Simulation summary

compound  symmetry  method  result
trigonal HfTaNbN3  P3m1  PBEsol  density of states within about 0.2 eV of the Fermi energy 0.404 states/eV per atom
hexagonal FeCoIn  P63/mmc  LDA  density of states within about 0.2 eV of the Fermi energy 0.882 states/eV per atom; near-EF spin polarization -38.39 %; largest local magnetic moment (spin contribution) 2.582 μ_B